Simulation summary

At the r2SCAN+rVV10 level, the band of the bend of OH bonded to Si (mixed with the motion of the slab's own bonds; 2 modes per cell) at the reacting site after the step O-MoCl4* + BEt3 → O-MoEtCl3* + BEt2Cl (earlier: MoCl5 binds at O-H and loses Cl as HCl) on low-cristobalite SiO<sub>2</sub>(101) (single-silanol coverage: 4.9 nm⁻²) (slab model with a cell area of 1.6 nm²) (remark: the product may have lower forms; less sure, as it couples to atoms that were held) shows a relative contribution of the named vibration to the band of 71 %.